DFT results

Q: What does r²SCAN give for sodium hexafluorostannate (Na2SnF6) in P42/mnm?
A: The pressure derivative of the band gap is 52.9 meV/GPa, the calculated bandgap volume deformation potential α_V is -2.18 eV, the calculated logarithmic volume derivative of the minimum direct bandgap is -2.18 eV and the bulk modulus −V(∂P/∂V) is 41.3 GPa.

Task: estimate the r²SCAN result for Ca2AgTeO6 in P1.
Answer: pressure derivative of the band gap 4.5 meV/GPa, calculated bandgap volume deformation potential α_V -0.41 eV, calculated logarithmic volume derivative of the minimum direct bandgap -0.78 eV, d(log moment)/d(log volume) 0.22 and bulk modulus −V(∂P/∂V) 91.6 GPa

Task: estimate the r2SCAN+rVV10 result for RbHC4O4Cl6 in C2/c.
Answer: pressure derivative of the band gap -45.1 meV/GPa, calculated bandgap volume deformation potential α_V 0.64 eV, calculated logarithmic volume derivative of the minimum direct bandgap 0.57 eV and bulk modulus −V(∂P/∂V) 14.1 GPa

Task: estimate the r2SCAN+U result for La2CoTiO6 in P21/c.
Answer: pressure derivative of the band gap -14.2 meV/GPa, calculated bandgap volume deformation potential α_V 2.32 eV, calculated logarithmic volume derivative of the minimum direct bandgap 2.33 eV, d(log moment)/d(log volume) 0.02 and bulk modulus −V(∂P/∂V) 164 GPa

Q: What does r²SCAN give for TlSbF4 in P21/c?
A: The pressure derivative of the band gap is 8.4 meV/GPa, the calculated bandgap volume deformation potential α_V is -0.15 eV, the calculated logarithmic volume derivative of the minimum direct bandgap is 1.22 eV and the bulk modulus −V(∂P/∂V) is 18.0 GPa.

Q: What does r2SCAN+rVV10 give for Cs3Zr2I9 in P63/mmc?
A: The pressure derivative of the band gap is -78.1 meV/GPa, the calculated bandgap volume deformation potential α_V is 1.10 eV, the calculated logarithmic volume derivative of the minimum direct bandgap is 0.40 eV and the bulk modulus −V(∂P/∂V) is 14.1 GPa.

Q: What does r2SCAN+rVV10 give for Ba2OTe in Cmcm?
A: The pressure derivative of the band gap is 30.4 meV/GPa, the calculated bandgap volume deformation potential α_V is -1.14 eV, the calculated logarithmic volume derivative of the minimum direct bandgap is -1.14 eV and the bulk modulus −V(∂P/∂V) is 37.5 GPa.

Task: estimate the r2SCAN+U result for SrV2O4 in Pmmn.
Answer: pressure derivative of the band gap -8.1 meV/GPa, calculated bandgap volume deformation potential α_V 1.03 eV, calculated logarithmic volume derivative of the minimum direct bandgap 0.99 eV, d(log moment)/d(log volume) 0.27 and bulk modulus −V(∂P/∂V) 126 GPa

Task: estimate the r2SCAN+rVV10 result for CH5MnO4P in Pnma.
Answer: pressure derivative of the band gap 38.0 meV/GPa, calculated bandgap volume deformation potential α_V -0.74 eV, calculated logarithmic volume derivative of the minimum direct bandgap -1.24 eV, d(log moment)/d(log volume) 0.01 and bulk modulus −V(∂P/∂V) 19.5 GPa

Q: What does r2SCAN+U give for Li8CoO6 in P63cm?
A: The pressure derivative of the band gap is -8.0 meV/GPa, the calculated bandgap volume deformation potential α_V is 0.64 eV, the calculated logarithmic volume derivative of the minimum direct bandgap is 0.43 eV, the d(log moment)/d(log volume) is 0.02 and the bulk modulus −V(∂P/∂V) is 79.9 GPa.

Q: What does r2SCAN+rVV10 give for ordered InSe0.5S0.5 in P3m1?
A: The pressure derivative of the band gap is -56.5 meV/GPa, the calculated bandgap volume deformation potential α_V is 0.84 eV, the calculated logarithmic volume derivative of the minimum direct bandgap is 1.15 eV and the bulk modulus −V(∂P/∂V) is 14.9 GPa.

Q: What does r²SCAN give for Na4ScSbO6 in C2?
A: The pressure derivative of the band gap is 59.0 meV/GPa, the calculated bandgap volume deformation potential α_V is -5.31 eV, the calculated logarithmic volume derivative of the minimum direct bandgap is -5.06 eV and the bulk modulus −V(∂P/∂V) is 90.0 GPa.

Task: estimate the r2SCAN+rVV10 result for Ba2PrInSe5 in Cmc21 (remark: 4f levels left out).
Answer: pressure derivative of the band gap -17.0 meV/GPa, calculated bandgap volume deformation potential α_V 0.65 eV, calculated logarithmic volume derivative of the minimum direct bandgap 0.65 eV and bulk modulus −V(∂P/∂V) 38.1 GPa

Task: estimate the r²SCAN result for K2Ac2Ti3O10 in I4/mmm.
Answer: pressure derivative of the band gap -5.9 meV/GPa, calculated bandgap volume deformation potential α_V 0.65 eV, calculated logarithmic volume derivative of the minimum direct bandgap 0.58 eV and bulk modulus −V(∂P/∂V) 111 GPa

Q: What does r²SCAN give for Na2Y3(TeO3)4Cl3 in C2/c?
A: The pressure derivative of the band gap is 6.5 meV/GPa, the calculated bandgap volume deformation potential α_V is -0.31 eV, the calculated logarithmic volume derivative of the minimum direct bandgap is -0.31 eV and the bulk modulus −V(∂P/∂V) is 48.0 GPa.

Task: estimate the r²SCAN result for TbCu(SO4)(OH)3 in Pnma (remark: 4f levels left out; 4f moments left out).
Answer: pressure derivative of the band gap 8.3 meV/GPa, calculated bandgap volume deformation potential α_V -0.71 eV, calculated logarithmic volume derivative of the minimum direct bandgap -2.07 eV, d(log moment)/d(log volume) -0.01 and bulk modulus −V(∂P/∂V) 85.0 GPa